Task: estimate the PBEsol result for ordered W0.5Mo0.5(0 1 0) (Cmmm, orthorhombic) (4.4 Å film).
Answer: density of states within about 0.2 eV of the Fermi level 1.020 states/eV per atom